Within r2SCAN+rVV10, YSc₂Te₄ (Cmcm) is found to have a net moment of 0.03 μB/atom.

Within r2SCAN shifted to the HSE06 gap, Sr₇HfN₆ (Pbcn) is found to have a refractive index at long wavelengths of 2.36, an electronic permittivity of 5.58, a refractive index at 589 nm of 2.58, a birefringence at long wavelengths of 0.018, a birefringence at 589 nm of 0.050 and an onset of direct absorption at 1 per μm of 2.41 eV.